{"formula": "La8FeAg2", "sg": "C2/m", "xc": "r²SCAN", "heat of formation [eV atom⁻¹]": 0.01}
{"formula": "V2CrRu", "sg": "P4/mmm", "xc": "r²SCAN", "modulus of rigidity (G) [GPa]": 110, "Young's modulus [GPa]": 270, "Poisson ratio": 0.23, "mass density [g/cm^3]": 8.20, "bulk modulus [GPa]": 169, "universal anisotropy factor A_U": 0.28}